Simulation summary

1. glassy InGaZnO₄, O atom (of a hydroxyl; neighbours Zn at 2.10 Å (which has 5 O), In at 2.12 Å (6 O), In at 2.25 Å (6 O); H at 0.975 Å; 0.98 Å from the defect) at interstitial H (charge -1; as a hydroxyl; nearest metals Zn at 2.1 Å, Ga at 2.4 Å, In at 2.5 Å, Zn at 2.6 Å and Zn at 2.7 Å): DFT (r2SCAN) (remark: not checked against measurements; a learned potential made the glass; metals trap two of the electrons, and in HSE06 such forms are almost never as stable as charge +1; includes a lasting rearrangement of the glass; without the cell's charged background, about 0.2 eV higher per unit of positive charge; with the core hole its sign may differ) initial-state O 1s core-level shift (CLS) from the mean O binding energy in the defect-free film 0.92 eV, initial-state O 1s core-level shift (CLS) from the same atom's binding energy in the pristine structure 1.35 eV